First-principles data

crystal & space group & case & functional & computed band gap E$_{g}$ [eV] & measured \\
\hline
chalcopyrite copper indium disulfide & - & +3% biaxial (001) strain at constant perpendicular cell length & DFT-HSE06 & 1.06 & unstrained CuInS2 (chalcopyrite, I-42d): band gap 1.5 eV (298 K) \\
LaBa$_{3}$O$_{4}$ & C2/m & - & HISS & 0.00 & - \\
zinc metasilicate & Amm2 & - & DFT-HSE06 & 4.84 & - \\
V$_{2}$Si & I4/mcm & with the lattice vectors of Mo$_{2}$Si & DFT-r2SCAN & 0.00 & - \\
ZnInMg$_{2}$Sr & I4mm & - & DFT-HSE06 & 0.00 & - \\
GaBr$_{2}$I & P6$_{3}$/mmc & under biaxial strain of -0.5% in the (11$\bar{2}$0) plane & WC & 0.82 & - \\
NaLiCdO2 & P3m1 & - & DFT-HSE06 & 2.27 & - \\
stannite Cu2ZnSiTe4 & I-42m & - & DFT-HSE06 & 1.02 & band gap 1.47 eV (tetragonal) \\
LuGe2NbO8 & I-4 & - & rMS-RPBEl & 3.04 & - \\
B5PAsSb3 & R3m & -0.75% biaxial strain in the (10-10) plane & PBEsol+D3(BJ) & 0.44 & - \\
scandium orthotantalate & I$\bar{4}$m2 & - & SCAN & 3.18 & - \\
FeZnP$_{2}$O$_{7}$ & P1 & - & DFT-HSE06 & 3.91 & - \\
Sn2O3 & P21/c & on the lattice of Pb2O3 & ωB97X & 6.40 & - \\
CuLaSi & I$\bar{4}$m2 & - & DFT-HSE06 & 0.00 & - \\
LiSr2AgO4 & P4/mmm & - & DFT (LDA) & 0.72 & - \\
RbZnP & P-6m2 & - & DFT-HSE06 & 1.35 & - \\